Ge2SiC [R3m], Ga substituting for Si (next to 3 C and 1 Si), doped with 25% gallium | r²SCAN | lattice constant a: 3.582 Å | lattice constant c: 36.76 Å | mean distance from the doped site to its 4 nearest neighbours: 2.255 Å | change in volume per atom: 1.999 %
MoMn2Ga [P4/mmm] | r²SCAN (remark: doubtful) | lattice constant a: 3.165 Å | lattice constant c: 5.819 Å | density: 7.851 g/cm³ | mean distance to the nearest neighbour: 2.664 Å | shortest distance between two atoms: 2.659 Å